Computed values

Compound & Case & Functional & Remark & Monolayer thickness (top atom of the uncoated surface to top atom of the molecules, excluding H) [angstrom] \\
\hline
bare Cu(111) & ordered monolayer of the amine C4H11N (R-NH2 → RNH2*, R = butyl), 3.64 molecules per nm², 1 per cell & rev-vdW-DF2 & this kind of calculation missed its lab check & 5.0 \\
clean Cu2O(111) surface & ordered monolayer of the carboxylic acid C19H38O2 (R-COOH → RCOO* + H*, R = octadecyl, H* on a surface anion), molecular coverage 4.84 nm⁻², 3 per periodic cell & rev-vdW-DF2 & this kind of calculation missed its lab check; a non-stoichiometric surface may be more stable; not every molecule is bonded to the surface; protons moved, so the layer isn't quite the equation's product; includes a rearrangement of the surface & 21.0 \\